Computed values

Crystal & Symmetry & System & Functional & Remark & Result \\
\hline
amorphous In-Zn mixed oxide with a molar In-to-Zn ratio of 1:3 & - & O atom (bonded to 1 In and 2 Zn; 3.90 Å from the defect) at interstitial H (charge -1; as a hydroxyl; nearest metals Zn at 2.4 Å, Zn at 2.4 Å, Zn at 2.7 Å, Zn at 2.8 Å and Zn at 2.9 Å) & LAK on r2SCAN geometries & such values missed their lab check; a learned potential made the glass; it may ionize in a larger cell; metals trap two of the electrons, and in HSE06 such forms are almost never as stable as charge +1; includes a lasting rearrangement of the glass & C_Q(¹⁷O) 4.15 MHz \\
CH$_{3}$CH(CH$_{3}$)OH adsorbed on Ru(0001) precovered with 2.9 tmm per nm² & - & 1.02 nm² cell, tmm: trimethylenemethane & r2SCAN+rVV10//rev-vdW-DF2 & the same calculation in rev-vdW-DF2 missed its lab check on clean surfaces & adsorption energy E$_{ads}$ (negative = bound) -0.40 eV \\
beta-Ga$_{2}$O$_{3}$ (C2/m) containing 3.2×10²¹ manganese atoms per cubic centimeter in place of 8.33% of its gallium atoms & - & periodic array of neutral dopants, site beside 6 O, at the undoped r2SCAN lattice, site symmetry m, no spin-orbit coupling & TASK on r2SCAN geometries & not checked against measurements; another form is close in energy, and other methods may prefer it; other states lie between the host-like edges & calculated ΔE$_{g}$ on doping (host-like band edges) 0.199 eV \\
the aqueous cleavage of the Si-Ge bond of SiH2(GeH3)-GeH3 (a cluster model of SiGe) by HF2⁻ & - & no further explicit waters, etchant at 1 mol/L, associative path & PBE0-D3(BJ)/SMD//B3LYP-D4 & this method missed its lab check; with so few waters the barrier may be far off; ωB97M-V's barriers for Ge and SiGe are far above those from measured etch rates & activation free energy at 25 °C (largest rise from the reactants or any earlier minimum) 71.3 kJ/mol; log10 of the pseudo-first-order Eyring rate constant per bond in s⁻¹ at 25 °C and 1 mol/L etchant 0.3 \\
amorphous 1:4:1 indium-gallium-zinc oxide & - & 12 O atoms (those within 4 Å of the defect) at an O vacancy (charge +2; the missing O was bonded to 1 In and 2 Ga; nearest metals In at 1.8 Å, Ga at 2.2 Å, Ga at 2.5 Å, In at 3.2 Å and Ga at 3.5 Å) & DFT-r2SCAN & not checked against measurements; a learned potential made the glass; includes a lasting rearrangement of the glass; without the cell's charged background, about 0.2 eV higher per unit of positive charge & mean O 1s binding energy shift in the initial-state approximation, relative to the same atoms without the defect 0.20 eV \\
hydroxylated (0001) surface of hexagonal La$_{2}$O$_{3}$ with 10.0 OH groups per nm² & - & reaction O-La(iPrCp)2* + H2O → O-La(iPrCp)(OH)* + iPrCpH (co-reactant's ligand exchange; following O-H* + La(iPrCp)3 → O-La(iPrCp)2* + iPrCpH; the grafted La is bonded to one O and two OH of the surface), 1.20 nm² cell & RPBE//r2SCAN+rVV10 & not checked against measurements & precursor-state adsorption energy before reaction (negative = bound) -0.17 eV; reaction energy after desorption of the gaseous product, relative to the separated reactants -0.24 eV; reaction energy ΔE, separated reactants → separated products, at the most favorable site found -0.53 eV; reaction energy from separated reactants to adsorbed products, before desorption 0.13 eV; energy of desorption of the gaseous product -0.37 eV \\
[Ti(NH$_{3}$)(OH)(H$_{2}$O)$_{4}$]2+ (solvent: water) & - & octahedral, doublet & B3LYP-D4/C-PCM with no outer waters & - & titanium–nitrogen bond distance for the ammine ligand 2.197 Å; Ti–O(hydroxide) bond distance 1.820 Å; minimum Ti–O(H2O) bond distance 2.103 Å; length of the longest titanium–water bond 2.189 Å \\
beta-Ga$_{2}$O$_{3}$ & - & calcium-for-gallium substitution paired with a silicon-for-gallium substitution, charge 0, at a 6-fold site of Ga and a 4-fold site of Ga, C1 symmetry, atom: the defect's Si, with 4 O as neighbours & DFT-r2SCAN & - & on-site force constant along the stiffest axis (all other atoms fixed) 49.4 eV/Å²; on-site force constant along the intermediate principal axis (all other atoms fixed) 42.4 eV/Å²; smallest eigenvalue of the on-site force-constant matrix with all other atoms held fixed 36.2 eV/Å² \\
AlN(0001), with three F for every four top Al atoms & - & F atom (bonded to 2 Al of the surface) of reacted CF2 (split into C (on Al and N) and 2 × F (on Al)), coverage 1.00 per nm² & r2SCAN on r2SCAN+rVV10 geometries & the slab has an unscreened polarization field; other products may be lower & Bader effective charge of fluorine in the ground state -0.93 e; Bader charge on F in the core-hole state, including the charge of the hole -0.11 e; Bader electrons gained by the adsorbate upon core-hole creation (overestimates the charge transfer) 0.17 \\
gas-phase dissociative ionization e⁻ + AsH(OiPr)2 → As(OiPr)2⁺ + H + 2 e⁻ & - & - & CCSD(T)//ωB97X-D3(BJ) & not checked against measurements & thermochemical reaction threshold ΔE(0 K) 9.50 eV \\
m-ZrO$_{2}$ (001) slab in vacuum (P21/c, 6 cation layers) & - & 2×1 cell, bare, doped with 1 Sr for Zr and 1 O vacancy per 54 Å² cell, dopants in the middle layers & r2SCAN+rVV10 & not checked against measurements; the doped film is only metastable & average effective coordination number of Sr 6.5; average Sr–ligand distance in the first coordination shell 2.461 Å; mean Bader charge q$_{B}$ of strontium 1.60 e; smallest separation between strontium and a vacant oxygen site 2.45 Å; mean bond-vector change far from the dopant atoms 0.11 Å \\
Ta & Im-3m & in shear on (123) along [-1-11], other stresses relaxed & DFT-PBEsol & the same calculation in r2SCAN missed its lab check; in r2SCAN an instability sets in before the peak & τ$_{ideal}$ (true shear stress, first peak) 7.10 GPa \\
SiC & P6$_{3}$mc & Mo substituting for Si at the Si core of an intrinsic (vacancy-type) Frank partial, 4H polytype, Burgers vector 1/4[0001], line along ⟨11-20⟩, fault plane (0001), lowest core structure found, one defect per 12.3 Å of line & DFT-r2SCAN & - & shortest interatomic distance to Mo at the core in charge state 0 2.06 Å; q_Löwdin(Mo) at the dislocation core, defect charge q = 0 0.96 e; Hirshfeld magnetic moment of Mo at the dislocation core in charge state 0 1.54 Bohr magnetons; distance r from the core center, most stable site, charge state 0 2.0 Å; excess Voronoi volume, in the undecorated dislocation core, of the lowest-energy site for defect charge 0 13.7 % \\
C dangling bond with three Si back bonds near the interface of SiO$_{2}$ on 4H-SiC{0001} polar faces & - & 0.8 Å into the 4H-SiC from interface 2, the C face, (000-1), of 4H-SiC against SiO2, total charge 0, reaction: C-H → bare C + H in a nearby bond & RPBE & one path at one site in one model; the same calculation in HSE06 missed its lab check & E$_{TS}$ − E$_{IS}$ 3.53 eV; reverse reaction barrier 0.11 eV; energy change of the reaction (products minus reactants) 3.42 eV \\
m-ZrO$_{2}$ & - & scandium-for-zirconium substitution, charge +1, spin 1, about C1 symmetry, nucleus: Zr with 7 O at 2.06 to 2.25 Å, 2.19 Å from the atom with the most spin & PBEsol on HSE06 geometries & a lower, rearranged state exists; the isotropic part is numerically unsure by about 3 MHz; the isotropic part lacks core polarization & ⁹¹Zr Fermi contact term A$_{iso}$ 4.03 MHz \\
the reaction SiH2Cl2* → SiH2Cl* + Cl* on Si-terminated Mo3Si(110) precovered with 8.9 Si per nm² & - & 1.35 nm² cell & optB88-vdW//rev-vdW-DF2 & the same calculation in rev-vdW-DF2 missed its lab check on clean surfaces' barriers; it binds differently on the clean surface & transition-state energy relative to that on the clean surface, both referenced to the gas phase 1.25 eV \\
NH$_{2}$/NH-terminated β-Si$_{3}$N$_{4}$(0001) (6.0 NH$_{2}$ nm⁻², 6.0 NH nm⁻²) & - & reaction N-SiH2Cl* + H → N-SiH2* + HCl (ligand's removal by a hydrogen atom; following N-H* + SiH2Cl2 → N-SiH2Cl* + HCl; the grafted Si is bonded to one NH of the surface), 1.50 nm² cell & HSE06-D3(BJ)//r2SCAN+rVV10 & not checked against measurements; a lower path may exist & transition-state energy relative to the adsorbed state 0.73 eV; TS energy vs. separated reactants 0.68 eV; backward barrier from the adsorbed products 0.40 eV; overall energy barrier including desorption (largest rise from any state to a later one) 0.73 eV \\
vitreous InGaZnO$_{4}$ & - & reaction Ga-O + NH3 → Ga-NH2 + H-O of one molecule with one Ga-O bond, mean over 3 typical bonds & PBE0-D3(BJ) on r2SCAN+rVV10 geometries & the same calculation in r2SCAN+rVV10 missed its lab check on reaction energies; a learned potential made the glass; the search is unsure in glasses with a metal; at some sites the attacked bond doesn't fully break; at some sites it includes a lasting rearrangement of the glass & ΔE$_{r}$ with respect to the isolated gas molecule and the empty glass host (exothermic if < 0) 1.81 eV \\
ZrHfO$_{4}$ & Pc & strontium-for-hafnium substitution paired with a tungsten-for-hafnium substitution, polar orthorhombic phase, Hf and Zr in alternate (001) planes, charge -2, spin 1, about C1 symmetry, nucleus: Sr with 8 O at 2.26 to 3.02 Å, part of the defect, 3.71 Å from the atom with the most spin & DD-PBE0 on HSE06 geometries & - & ⁸⁷Sr quadrupolar coupling constant C$_{Q}$ 45.1 MHz; Voronoi spin population of the atom 0.002 electrons \\
Pd-substituted IrAl(110) (one Al replaced in the terminating Al/Ir plane) & - & - & RPBE on rescaled rev-vdW-DF2 geometries & the same calculation in rev-vdW-DF2 missed its lab check on pure metals & energy to replace one aluminum atom with palladium using the elemental solids as reservoirs 2.05 eV; E$_{segr}$ from a like site at 4.4 Å depth to this site (negative if exothermic) -1.00 eV \\
GaP & - & sulfur-for-phosphorus substitution paired with a sulfur-for-phosphorus substitution, charge +1, spin 1/2, about C2v symmetry, nucleus: P with 4 Ga at 2.35 to 2.36 Å, 9.7 Å from the atom with the most spin, mean of 4 alike & PBEsol on HSE06 geometries & this charge is never the stable one & Voronoi spin population of the atom 0.003 electrons \\
amorphous In-Zn mixed oxide with a molar In-to-Zn ratio of 1:2 & - & O atom (bonded to 4 Zn; 2.85 Å from the defect) at interstitial H (charge -1; as H on metal; nearest metals Zn at 1.9 Å, In at 1.9 Å, Zn at 1.9 Å, Zn at 3.2 Å and Zn at 3.2 Å) & HSE06 on r2SCAN geometries & such values missed their lab check; a learned potential made the glass; usually not the lowest form at this charge; includes a lasting rearrangement of the glass & C_Q(¹⁷O) -1.72 MHz \\
reaction Zr(C2H5)F3* → ZrF3* + C2H5* on D023-ZrAl3(110) & - & - & non-spin-polarized r2SCAN+rVV10//rev-vdW-DF2 in VASP & the same calculation in rev-vdW-DF2 missed its lab check; these minima needn't be the lowest & activation barrier of the forward step, referenced to the local minimum just before the saddle point 1.018 eV; activation energy for the back reaction from the local minimum just after the saddle point 0.363 eV \\
amorphous Ga-Zn mixed oxide with a molar Ga-to-Zn ratio of 1:5 & - & O atom (bonded to 4 Zn; 3.91 Å from the defect) at interstitial H (charge +1; as a hydroxyl; nearest metals Zn at 2.5 Å, Zn at 2.5 Å, Ga at 2.7 Å, Zn at 2.9 Å and Zn at 3.3 Å) & DFT-r2SCAN & not checked against measurements; a learned potential made the glass; without the cell's charged background, about 0.2 eV higher per unit of positive charge; with the core hole its sign may differ & initial-state O 1s core-level binding energy shift relative to the O average in the defect-free film -0.49 eV; initial-state ΔBE(O 1s) vs. the same atom without the defect 0.00 eV \\
bare GaN(10$\bar{1}$0) surface & - & ordered monolayer of the thiol C12H10S (R-SH → RS* + H*, R = biphenyl-4-yl, H* on a surface anion), 4.06 molecules per nm², 2 per cell & BEEF-vdW on rev-vdW-DF2 geometries & not checked against measurements & energy change per molecule on reaction of the gas with the uncoated surface (negative if energy is released) -2.90 eV \\
α-cristobalite SiO2(101) with 2.4 OSiMe3 and 2.4 OH per nm² & - & reaction O-H* + ZnEt2 → O-ZnEt* + C2H6 (first ligand exchange), 1.63 nm² cell & r2SCAN+rVV10 & - & ΔE$_{ZPE}$ for the forward barrier from the adsorbed state -0.10 eV; ΔZPE (separated reactants → transition state) -0.05 eV; change in zero-point energy upon adsorption, before any reaction 0.05 eV; ZPE correction to the reaction energy from separated reactants to separated products 0.05 eV \\
protonolysis reaction SiHCl(CH$_{3}$)$_{2}$(g) + H$_{2}$(g) → SiH$_{2}$ClCH$_{3}$(g) + CH$_{4}$(g) & - & - & ωB97X-D3(BJ) & - & S(products) − S(reactants) at 298 K and 1 bar 19.1 J/(mol K); ZPE contribution to the enthalpy of reaction 15.5 kJ/mol \\
cubic Y2O3 & Ia-3 & N on O's site next to Si on Y's site, charge -1, spin 1/2, on the Y site with 6 O at a mean 2.28 Å, about C1 symmetry, nucleus: Si with 3 O at 1.69 to 1.73 Å and 1 N at 1.74 Å, part of the defect, 3.77 Å from the atom with the most spin & PBEsol on HSE06 geometries & this charge is never the stable one & Voronoi spin population of the atom 0.005 electrons \\
Ge(110)–H (one H per surface Ge) after uptake of 0.7 O per nm² & - & 1.36 nm² cell & r2SCAN+rVV10 & - & number of broken back bonds per cell 0 \\
amorphous Ga-Zn mixed oxide with a molar Ga-to-Zn ratio of 2:1 & - & O atom (bonded to 3 Ga at 1.86 to 1.91 Å), defect-free, quenched sample 3 & DFT-r2SCAN & such values missed their lab check; a learned potential made the glass & C_Q(¹⁷O) 5.23 MHz; quadrupolar asymmetry parameter η$_{Q}$ 0.39 \\
B at the Σ5 (210)[001] symmetric tilt grain boundary in bcc W & - & substituting for W, 1.11 solute atoms per nm² & PBEsol + spin-orbit coupling + Landauer transport & the same calculation in r2SCAN missed its lab check on pure metals' clean boundaries; the solute changed the boundary's structure; the functionals differ widely on the added resistance; may not be converged & added area-specific resistance vs. the undoped boundary -0.17 fΩ m²; specific resistance 1.42 fΩ m²; average electron reflection coefficient 52.9 %; G/A (Landauer) 0.3732 ×10¹⁵ S/m² \\
the reaction Ti(CH3CH(CH3)O)4(g) + 2 Al(CH3)3(g) → TiAl(s) + Al(CH3CH(CH3)O)(CH3)2(g) + 5/6 CH3CH2CH3(g) + 13/6 CH3CHCH2(g) + 1/3 CH3CCH(g) + 3 CO(g) + 6 H2(g) & - & - & optB88-vdW//rev-vdW-DF2 & this method missed its lab check, putting depositions too far uphill & reaction energy (electronic) 10.73 eV; Gibbs free energy of reaction at 200 °C and 1 bar partial pressure of each gas 2.77 eV; Gibbs free energy of reaction at 300 °C and 1 bar partial pressure of each gas 1.41 eV; Gibbs free energy of reaction at 400 °C and 1 bar partial pressure of each gas 0.04 eV \\